crystal & symmetry & case & method & work function φ [eV] & experimental value \\
\hline
Ti2TaBi & P4/mmm & (110) surface, 12.3 Å film & HISS & 4.28 & - \\
Ca3RhIn3Ge2 & - & (10-10) film, about 13 Å thick (on the ordered crystal's own axes), with Ba for the outermost Ca & DFT (LDA) & 1.85 & - \\
Ti$_2$Ni$_2$CuAl$_5$(100) & P4/mbm, #127 & d$_{slab}$ = 13.0 Å & hybrid DFT (HSE06) & 4.41 & - \\
Ca$_4$IrCu(001) & C2/c, #15 & d$_{slab}$ = 8.0 Å & optB88-vdW & 2.54 & - \\
SrAg$_3$Ga$_2$(110) & C2/m, #12 & d$_{slab}$ = 12.4 Å & r2SCAN+D4 & 3.26 & - \\
RuBiO$_4$(001) & P2$_1$/c, #14 & d$_{slab}$ = 3.7 Å & DFT-PBEsol & 4.88 & - \\
Ru$_4$PdSi$_5$(101) & P4/mmm, #123 & d$_{slab}$ = 11.4 Å & WC & 4.64 & - \\
Ni$_8$Te(001) & I4/mmm, #139 & d$_{slab}$ = 3.6 Å & DFT (r2SCAN) & 4.70 & - \\
VMoMnFeAl(11-20) & R3m, #160 & d$_{slab}$ = 6.1 Å & DFT (r2SCAN) & 4.86 & - \\
C40 titanium disilicide(11-20) & - & d$_{slab}$ = 8.6 Å & DFT-PBEsol & 4.09 & TiSi2 (Fddd): work function = 3.95 eV \\
Hf$_2$Rh$_2$Au(100) & P4/mbm, #127 & d$_{slab}$ = 3.7 Å & HLE17 & 4.83 & - \\
CaPtAl & - & (10-10) film, thickness: approx. 12 Å, indexing: ordered cell & DFT (LDA) & 2.25 & - \\
CaRhSb2 & P4/nmm & (100) surface, 10.8 Å film & BLYP & 3.57 & - \\
La$_3$Co(001) & Pnma, #62 & d$_{slab}$ = 6.5 Å & AM05 & 1.59 & - \\
Mg$_4$RhNi(100) & I422, #97 & d$_{slab}$ = 12.4 Å & r2SCAN+rVV10 & 3.51 & - \\
Hf2ZrN2 & R3m & (11-20) surface, 6.4 Å film & DFT-PBEsol & 3.49 & - \\